Simulation summary

MoRh (P4/mmm) was studied in HSE06, where its computed band gap equals 0.0 eV. Measurements on MoRh (phase not stated) find a band gap of 0 eV (a metal, no gap).